{"compound": "Ti4GaGe", "space_group": "P-6m2", "system": "on the lattice of Ti4GaSn", "method": "r²SCAN", "nearest-neighbor distance averaged over all atoms [Å]": 2.698, "mean distance d_avg of the 11 nearest atoms from the Ge site [Å]": 2.871}
{"compound": "HfTaAl4", "space_group": "F-43m", "system": "on the lattice of HfZrAl4", "method": "r²SCAN", "nearest-neighbor distance averaged over all atoms [Å]": 2.788, "mean distance d_avg of the 16 nearest atoms from the Ta site [Å]": 3.130}
{"compound": "Al2CS", "space_group": "P-4m2", "system": "+4.5% shear strain between [001] and [110]", "method": "r²SCAN", "nearest-neighbor distance averaged over all atoms [Å]": 2.056, "shortest bond length from S to its first coordination sphere [Å]": 2.320, "largest S–ligand distance in the first coordination shell [Å]": 2.374}
{"compound": "HfTiSe4", "space_group": "Pmn21", "system": "on the lattice of HfTiS4", "method": "r²SCAN", "nearest-neighbor distance averaged over all atoms [Å]": 2.450}
{"compound": "manganese (Mn)", "space_group": "R-3m, no. 166", "system": "+2% biaxial strain in the (0001) plane, other dimensions held", "method": "r²SCAN", "nearest-neighbor distance averaged over all atoms [Å]": 2.458, "shortest bond length from Mn to its first coordination sphere [Å]": 2.458, "largest Mn–ligand distance in the first coordination shell [Å]": 2.506}
{"compound": "CdMnTe₂", "space_group": "Pmm2, no. 25", "system": "on the lattice of CdZnTe2", "method": "r²SCAN", "nearest-neighbor distance averaged over all atoms [Å]": 2.728, "mean distance d_avg of the 4 nearest atoms from the Mn site [Å]": 2.704}
{"compound": "GeHf₂", "space_group": "I4/mcm, no. 140", "system": "-3% biaxial strain in the (001) plane, other dimensions held", "method": "r²SCAN", "nearest-neighbor distance averaged over all atoms [Å]": 2.719, "shortest bond length from Hf to its first coordination sphere [Å]": 2.759, "largest Hf–ligand distance in the first coordination shell [Å]": 3.427}
{"compound": "rhombohedral perovskite lanthanum gallate", "system": "+3.6% biaxial strain in the (0001) plane, other dimensions held", "method": "r²SCAN", "nearest-neighbor distance averaged over all atoms [Å]": 2.120, "shortest bond length from La to its first coordination sphere [Å]": 2.466, "largest La–ligand distance in the first coordination shell [Å]": 2.466}
{"compound": "ordered CdIn₀.₅Al₁.₅O₄", "space_group": "R-3m, no. 166", "system": "on the lattice of Zn2InAl3O8", "method": "r²SCAN", "nearest-neighbor distance averaged over all atoms [Å]": 1.922, "mean distance d_avg of the 4 nearest atoms from the Cd site [Å]": 2.069}
{"compound": "F₆FeV", "space_group": "Fm-3m, no. 225", "system": "on the lattice of FeNbF6", "method": "r²SCAN", "nearest-neighbor distance averaged over all atoms [Å]": 1.992, "mean distance d_avg of the 6 nearest atoms from the V site [Å]": 1.990}
{"compound": "Cu3N", "space_group": "P6322", "system": "on the lattice of Ni3N", "method": "r²SCAN", "nearest-neighbor distance averaged over all atoms [Å]": 1.911, "mean distance d_avg of the 2 nearest atoms from the Cu site [Å]": 1.911}
{"compound": "BiInS₂", "space_group": "P2/c, no. 13", "system": "on the lattice of AlBiS2", "method": "r²SCAN", "nearest-neighbor distance averaged over all atoms [Å]": 2.536, "mean distance d_avg of the 6 nearest atoms from the In site [Å]": 2.510}